{"compound": "rutile GeO2", "space_group": "P42/mnm", "system": "vacancy of Ge next to interstitial H, charge -2, spin 1/2, about Cs symmetry, nucleus: O with 2 Ge at 1.78 Å, 2.79 Å from the atom with the most spin, mean of 2 alike", "method": "HSE", "isotropic hyperfine parameter a for ¹⁷O [MHz]": -6.12, "anisotropic ¹⁷O hyperfine coupling constant b (A∥ = a + 2b) [MHz]": -3.06, "Voronoi spin population of the atom [electrons]": 0.016, "N_s↑ − N_s↓ in the atom's PAW sphere [electrons]": 0.001, "l = 1 component of the spin population in the atom's PAW sphere [electrons]": 0.014}
{"compound": "amorphous HfO2 with 6.7 OH per 100 Å² of surface", "system": "reaction PH3 → PH2* + H*, 1.19 nm² supercell", "method": "r²SCAN+rVV10", "remark": "one patch of a glass that a learned potential made; other bonds change too", "Bader net atomic charge of the reacting Hf at the saddle point [e]": 2.65, "Bader net atomic charge of the reacting O at the saddle point [e]": -1.40, "Bader net atomic charge of the reacting P at the saddle point [e]": 1.60, "Bader net atomic charge of the reacting H at the saddle point [e]": -0.52}
{"compound": "clean molybdenum (110) surface", "system": "MoOCl4 adsorbed on a full inhibitor layer of trimethoxy(propyl)silane (bound by Si(nPr)(OMe)3 → SiC5H13O2* + CH2O* + ½ H2; 2.0 per nm²), 1.54 nm² supercell", "method": "transition-state theory on optB88-vdW//r²SCAN+rVV10", "remark": "not checked against measurements; with estimated vibrations", "activation energy for molecular desorption from the Arrhenius equation at 400 °C [eV]": 3.25, "log10 of the molecular desorption rate constant in s⁻¹ at 250 °C": -13.8, "log10 of the molecular desorption rate constant in s⁻¹ at 400 °C": -6.8, "log10 of the molecular desorption rate constant in s⁻¹ at 550 °C": -2.3}
{"compound": "zinc-blende GaAs", "space_group": "F-43m", "system": "F on As's site, charge +1, spin 1/2, about Cs symmetry, nucleus: Ga with 3 As at 2.40 to 2.42 Å, 4.21 Å from the atom with the most spin", "method": "r²SCAN on HSE06 geometries", "remark": "this charge is never the stable one; the isotropic part lacks core polarization; in a test radical the isotropic part was over 25% off the all-electron value", "Fermi contact term for ⁶⁹Ga [MHz]": 45.4, "axial hyperfine coupling constant b of ⁶⁹Ga (with A∥ = a + 2b) [MHz]": 16.7}
{"compound": "Ru(0001), with a quarter layer of O in hcp hollows (2×2)", "system": "C atom (in C7H9; bonded to H and 2 C, and to Ru of the surface; C-C 1.46 Å, C-surface Ru 2.15 Å) of the adsorbed product of the step Ru(EtCp)2 → Ru(EtCp)* + EtCp*, coverage 0.99 per nm²", "method": "r²SCAN+rVV10", "remark": "the product may have lower forms", "d_C-H [Å]": 1.08, "z − z(top heavy atom of the adsorbate-free surface) [Å]": 1.1}
{"compound": "a single Cu adatom at a B step (with a triangular microfacet) of fcc Co(111)", "method": "transition-state theory on RPBE", "remark": "the same calculation in r2SCAN+rVV10 missed its lab check on barriers; the prefactor is assumed, and may be tenfold off", "interlayer mass-transport rate per path, exchange mechanism, downward, at 25 °C [s⁻¹]": 590000, "interlayer mass-transport rate per path, exchange mechanism, downward, at 100 °C [s⁻¹]": 1.2e+07, "interlayer mass-transport rate per path, exchange mechanism, downward, at 250 °C [s⁻¹]": 3.5e+08, "interlayer mass-transport rate per path, exchange mechanism, downward, at 400 °C [s⁻¹]": 2.3e+09}
{"compound": "hydrogen-terminated silicon (111) with one hydrogen atom on each outermost silicon atom", "system": "Hf atom (in C9H24HfN3; bonded to 3 N, and to Si of the surface) of the adsorbed product of the step Si-H* + Hf(NEtMe)4 → Si-Hf(NEtMe)3* + HNEtMe, adsorbed at an areal density of 0.87/nm²", "method": "HSE06 ΔSCF on r²SCAN+rVV10 geometries", "remark": "not checked against measurements; the product may have lower forms; less sure for a transition metal in a compound", "Hf 4f7/2 binding energy shift relative to Hf bonded to 4 N in gas-phase Hf(NEtMe)4 [eV]": 0.11}
{"compound": "the gas-phase reaction TiF4 + NH3 → TiF3(NH2) + HF", "method": "transition-state theory on r²SCAN-D4//PBE0-D3(BJ)", "remark": "not checked against measurements; the saddle lies below the separated products; the barrier from the reactants' complex may be much higher", "log10 of the pseudo-first-order rate constant in s⁻¹ at 100 Pa of co-reactant and 200 °C": -4.8, "log10 of the pseudo-first-order rate constant in s⁻¹ at 100 Pa of co-reactant and 300 °C": -3.3, "log10 of the pseudo-first-order rate constant in s⁻¹ at 100 Pa of co-reactant and 400 °C": -2.3}